Calculated properties

Compound, Case, Theory, Remark, net Ir loading per cycle at T = 100 °C [atoms/nm²]
"thermal ALD of Ir on Ir(111) from IrCp(CO)2, then O3, then H2", "doses: 10 Pa for 2 s then 100 Pa for 10 s then 100 Pa for 10 s, with 5 s purges", a mean-field microkinetic model on optB88-vdW//rev-vdW-DF2 (worse than guessing on published processes), "this model missed its lab check; the precursor already loosens a ligand as it lands; the model has no sink for the precursor's carbon, so any that stays limits growth; no growth of Ir, with solid C favoured; that may be false, as this functional puts deposition too far uphill", 0.0065